Simulation summary

Compound & System & Theory & Remark & Dissociation energy at 0 K [eV] \\
\hline
gas-phase dissociation CF3CH2⁺ (rearranged) → CH2=CF2 + F⁺ & parent molecule: 2,2,2-trifluoroethyl radical & ωB97M-V//ωB97X-D3(BJ) & not checked against measurements & 11.19 \\